DFT results

Calculations on bixbyite Al2O3 (Ia-3, #206) with HSE06 yield a net spin moment of 0.00 Bohr magnetons per atom. Calculations on Sr5AgAs3 (P63/mcm, #193) with HSE06 yield a V/N of 30.2 Å³ per atom. With r2SCAN, we obtain for CsNa2Th4Mg6P6N4F (I4/mmm, #139) a G of 31 GPa and a Young's modulus of 79 GPa. Calculations on a Ti6InGa(3 1 2) slab (Pm-3, #200) with PBEsol yield a specific surface energy of 2.11 J/m^2.